compound & symmetry & case & functional & work function Φ [eV] \\
\hline
Rh$_2$BaSi$_2$(001) surface & P2$_1$/c & outermost layer half a plane of Ba, subsurface Rh, Si, Rh, Si, Si, Rh, Si, Rh, 2 Ba and Rh & r2SCAN & 2.7 \\